gas-phase reaction Ti(C5Me5)Et3 → Ti(C5Me5)Et2 + Et by PBE0-D3(BJ) => bond dissociation enthalpy at 298 K 195.3 kJ/mol, reaction entropy at 298 K and 1 bar 184 J/(mol K)
monoclinic HfO2, Co at an interstitial site, M_tot = 2 μ_B at q = +3, M_tot = 1 μ_B at q = +2 by HSE => transition level above valence band (+3/+2) 1.04 eV, transition level below conduction band (+3/+2) 4.68 eV
diamond cubic Si [Fd-3m], Ge on Si's site next to interstitial Si, charge -1, spin 1/2, about Cs symmetry, nucleus: Si with 4 Si at 2.35 to 2.37 Å, 5.24 Å from the atom with the most spin, mean of 2 alike by DD-PBE0 on HSE06 geometries (remark: probably depends on the cell's size; sensitive to the k-mesh; rough, as it's sensitive to the k-mesh; the isotropic part lacks core polarization) => isotropic ²⁹Si hyperfine coupling a -4.37 MHz, axial ²⁹Si hyperfine coupling b (A∥ = a + 2b) -1.52 MHz
low-density a-InGaZnO4 model with ρ = 4.75 g·cm⁻³, Zn atom (bonded to 4 O; 3.77 Å from the defect) at an O vacancy holding two H (charge +2; as one H on metal and a hydroxyl; the missing O was bonded to 2 In and 1 Ga; nearest metals Ga at 1.7 Å, In at 2.0 Å, In at 2.4 Å, Ga at 3.3 Å and Zn at 3.8 Å) by HSE06 on r2SCAN geometries (remark: such values missed their lab check; a learned potential made the glass) => quadrupole coupling C_Q of ⁶⁷Zn -27.5 MHz
splitting of CH3C(CH2)(CH3)N* into co-products CH3C(CH3)N* and CH2* on the (321) face of molybdenum by optB88-vdW//rev-vdW-DF2 (remark: the same calculation in rev-vdW-DF2 missed its lab check) => activation barrier from the adsorbed reactant 0.92 eV
gaseous CrS2, name: chromium disulfide by r2SCAN-D4//ωB97X-D3(BJ) (remark: not checked against measurements) => vertical ionization energy 8.81 eV, adiabatic ionization energy (the cation is rearranged) 7.19 eV, anion vertical detachment energy 3.68 eV
quartz (SiO2) [P3_221], defect pair of F at an interstitial site and a substitutional Ge impurity at the Si site, charge 0, spin 1/2, about C1 symmetry, nucleus: F with 1 Ge at 1.82 Å and 1 O at 2.02 Å, part of the defect, 2.02 Å from the atom with the most spin by HSE (remark: HSE06, which gave the structure, may spread the hole too far) => net spin on the atom (in its Voronoi cell) 0.232 electrons, net s spin on the atom (in its PAW sphere) 0.004 electrons, net p spin on the atom (in its PAW sphere) 0.225 electrons
Ru [Fm-3m], Hf substituting for Ru at the (111) coherent twin boundary by r²SCAN => Bader charge of Hf (on the site nearest the fault plane) 1.62 e, distance from Hf to its nearest atom (on the site nearest the fault plane) 2.714 Å, Bader charge of Hf (far from the fault) 1.63 e, distance from Hf to its nearest atom (far from the fault) 2.751 Å, relaxation volume (far from the fault) 6.9 Å³
gaseous Ni(MeCp)2, name: bis(methylcyclopentadienyl)nickel by ωB97M-V//ωB97X-D3(BJ) => vertical ionization energy 6.63 eV, adiabatic ionization energy 6.29 eV
amorphous oxide with a metal composition of In:Ga:Zn = 2:1:1, O atom (bonded to 1 In, 1 Ga and 1 Zn; to 1 In, 2 Ga and 1 Zn without the defect; 2.56 Å from the defect) at an O vacancy (charge 0; the missing O was bonded to 1 In, 1 Ga and 1 Zn; nearest metals Zn at 1.5 Å, Ga at 1.7 Å, In at 2.1 Å, Ga at 2.9 Å and Zn at 3.5 Å) by r²SCAN (remark: such values missed their lab check; a learned potential made the glass) => quadrupole coupling C_Q of ¹⁷O -3.83 MHz, field-gradient asymmetry η 0.58
the gas-phase dissociative ionization e⁻ + Ni(allyl) → Ni + allyl⁺ + 2 e⁻ by PBE0-D3(BJ)//ωB97X-D3(BJ) (remark: not checked against measurements) => thermochemical threshold energy at 0 K 10.03 eV
wurtzite GaN with Be on 12.5% of the cation sites and Si on 12.5% of the cation sites, stress-free, one quasi-random Ga36Be6Si6N48 cell by DFT-LDA (remark: not checked against measurements) => lattice constant a 3.081 Å, lattice constant c 5.024 Å
formation of Y(OH)2(OOH)(H2O) and Y(OH)3(H2O) from H2O2 and Y(OH)2(OY(OH)2(H2O))(H2O) in aqueous solution, in pure water, 1 M undissociated molecules, continuum solvation only by DLPNO-CCSD(T)/CBS//B3LYP-D4 plus ωB97M-V/SMD solvation (remark: checked against only a few measurements) => Gibbs energy of reaction at 25 °C 22.8 kJ/mol
In-doped Si3Ge (P-4m2, 1.56% of Ge sites substituted, 1.9×10²⁰ cm⁻³), ordered alloy supercell, periodic charge-neutral doping, pristine r2SCAN lattice constants, SOC not included by LAK on r2SCAN geometries (remark: the same calculation in HSE06 missed its lab check) => optical effective mass (undoped host with as many holes in rigid bands) 0.328 m_e, unscreened plasma energy (undoped host with as many holes in rigid bands) 0.890 eV
NH2- and NH-covered beta-phase Si3N4(0001) (6.0 and 6.0 per nm², respectively), F atom (in F4H2MoN; bonded to Mo) of the adsorbed product of the step N-MoF5* + NH3 → N-MoF4(NH2)* + HF (earlier: MoF6 binds at N-H and loses F as HF), coverage 0.67 × 10¹⁴ cm⁻² by PBEsol ΔSCF on r2SCAN+rVV10 geometries (remark: not checked against measurements; the product may have lower forms; less sure, as electrons probably drifted into a level that the hole pulls down) => core-level F 1s binding-energy shift (relative to F bonded to Mo in gaseous MoF6) -6.09 eV
(N2)_i in a-InGaO (In:Ga = 1:5), void-adjacent site where it sits as molecular N2 in charge state 0, neither N bonded to a metal, EF at the CBM, relative to N2 gas by HSE (remark: a learned potential made the glass; not checked against measurements; without dispersion; one site in one model) => formation energy (charge 0) 1.94 eV
amorphous Al2O3 with 7.2 OH/nm², reaction [C6H5N]H* + MoCp2H2 → [C6H5N]MoH(C5H5)2* + H2 (MoCp2H2 = bis(cyclopentadienyl)dihydridomolybdenum) at a full inhibitor layer of aniline (bound by aniline + OH* → C6H6N* + H2O; 4.5 per nm²), 1.11 nm² surface unit cell, gas-phase pressure of 10 Pa by transition-state theory on r2SCAN+rVV10 (remark: not checked against measurements; from a constrained structure, not a true saddle; one patch of a glass that a learned potential made; the final products' energy is unknown; the slab has a lower form; with estimated vibrations) => log10 of the net rate per site in s⁻¹, ignoring competing reactions (150 °C) -71.8, log10 of the net rate per site in s⁻¹, ignoring competing reactions (250 °C) -58.2, log10 of the net rate per site in s⁻¹, ignoring competing reactions (350 °C) -49.0
wurtzite Al0.75Sc0.25N with 2.08% B on the cation sublattice, fully relaxed, single Al35Sc12BN48 SQS by DFT-LDA (remark: the same calculation in r2SCAN+rVV10 missed its lab check) => optical permittivity perpendicular to c 5.18, optical permittivity along c 5.45
gadolinium and niobium co-doped ZrO2, monoclinic P21/c polymorph, 3.12% and 3.12% of cation sites respectively, fully relaxed, single Zr30GdNbO64 SQS by DFT-LDA => mean static permittivity (at fixed strain) 19.9, lowest principal static permittivity (at fixed strain) 16.1, middle principal static permittivity (at fixed strain) 20.8, highest principal static permittivity (at fixed strain) 22.8
amorphous oxide with a metal composition of In:Ga:Zn = 1:1:2, O atom (bonded to 1 In and 3 Zn; 3.07 Å from the defect) at an O vacancy (charge 0; the missing O was bonded to 1 In and 2 Ga; nearest metals Ga at 1.5 Å, Ga at 1.6 Å, In at 2.3 Å, Zn at 3.1 Å and Ga at 3.4 Å) by HSE06 on r2SCAN geometries (remark: such values missed their lab check; a learned potential made the glass) => quadrupole coupling C_Q of ¹⁷O -2.21 MHz
gas-phase electron-impact dissociative ionization InFCl2 + e⁻ → F⁺ + InCl2 + 2e⁻ by r2SCAN-D4//ωB97X-D3(BJ) (remark: not checked against measurements) => thermochemical threshold energy at 0 K 21.94 eV
HfZrO4 [Pc], Ga on Hf's site, polar orthorhombic phase, Hf and Zr in alternate (001) planes, charge -2, spin 1/2, about C1 symmetry, nucleus: O with 1 Hf at 2.01 Å, 1 Zr at 2.10 Å and 1 Ga at 2.12 Å, 2.12 Å from the atom with the most spin by HSE (remark: this charge is never the stable one) => isotropic ¹⁷O hyperfine coupling a -57.8 MHz, axial ¹⁷O hyperfine coupling b (A∥ = a + 2b) -5.96 MHz, quadrupole coupling eQVzz/h of ¹⁷O 2.02 MHz, field-gradient asymmetry η 0.76, net spin on the atom (in its Voronoi cell) 0.048 electrons, net s spin on the atom (in its PAW sphere) 0.006 electrons
the reaction TaF5* + H* → TaF4* + HF* on Al-terminated Al3Ta(110) by rev-vdW-DF2 (remark: the saddle has no imaginary mode on a rigid slab) => Ta-F distance in the transition state (breaking bond) 2.29 Å, F-H distance in the transition state (forming bond) 1.04 Å, net Bader charge on the adsorbate in the transition state -2.06 e, zero-point correction to the forward barrier 0.02 eV
the gas-phase dissociation c-C2H4O → C2H3O (SMILES [CH]1CO1) + H, parent molecule: ethylene oxide by PBE0-D3(BJ)//ωB97X-D3(BJ) (remark: not checked against measurements) => bond dissociation energy at 0 K 4.27 eV
complexation equilibrium [Sn(H2O)5]²⁺ + NH3 ⇄ [Sn(NH3)(H2O)5]²⁺ in water by ωB97M-V/C-PCM//B3LYP-D4 with no outer waters (remark: the same calculation in ωB97M-V/SMD missed its lab check) => log10 of the binding constant at 25 °C 7.7
Σ17 (530)[001] symmetric tilt grain boundary in CsCl-type RuAl by PBEsol + Landauer transport (remark: the same calculation in r2SCAN missed its lab check on pure metals' clean boundaries) => specific resistance 1.31 fΩ m², mean electron reflection probability 63.9 %, Landauer conductance per area 0.4872 ×10¹⁵ S/m²
an O dangling bond (backed by one Hf) near the interface of amorphous HfO2 on monolayer WS2, 2.0 Å into the amorphous HfO2 from interface 1 by TASK (remark: one site in one model; the same calculation in HSE06 missed its lab check) => transition level above valence band of monolayer WS2 (+1/-1) 0.02 eV
bare NiSi(010) slab cut from the Pnma cell with b as its shortest edge, HfCl4 adsorbed on a full inhibitor layer of butanethiol (bound by BuSH → C4H9S* + H*; 4.4 per nm²), 1.13 nm² surface unit cell, gas-phase pressure of 10 Pa by transition-state theory on rev-vdW-DF2//r2SCAN+rVV10 (remark: not checked against measurements; the slab has a lower form; with estimated vibrations) => log10 of the equilibrium fractional coverage by the intact molecule, ignoring reactions (250 °C) -8.2
polar orthorhombic (Pca21) HfO2 with Mg on 3.12% of the cation sites and compensating vacancies on 1.56% of the O sites, (001) film at -2% biaxial strain, one quasi-random Hf31MgO63 cell, uniform polarization reversal through the tetragonal structure by DFT-LDA (remark: the same calculation in r2SCAN+rVV10 missed its lab check; real films switch at far lower fields) => intrinsic coercive field from the path's steepest slope (forward) 15.2 MV/cm, intrinsic coercive field from the path's steepest slope (backward) 13.7 MV/cm
interstitial O at the (131) twin boundary in C54 TiSi2, 1.37 solute atoms per nm², with a the shortest axis and c the longest by RPBE (remark: not checked against measurements) => segregation energy from the same sort of site in bulk TiSi2 (negative if bound) (most stable site) -1.07 eV
(111)-oriented CaF2 surface, ligand transfer F* + Si(CH3)4 → CH3* + SiF(CH3)3, which hands CH3 to a top Ca atom (originally bonded to 7 F), lateral cell area of 1.52 nm² by transition-state theory on ωB97M-V//r2SCAN+rVV10 (remark: r2SCAN+rVV10 missed its lab check on barriers; a lower path may exist) => log10 of the rate constant of crossing the barrier in s⁻¹ (from the adsorbed state, 150 °C) -17.2, log10 of the rate constant of crossing the barrier in s⁻¹ (from the adsorbed state, 250 °C) -11.4, log10 of the rate constant of crossing the barrier in s⁻¹ (from the adsorbed state, 350 °C) -7.5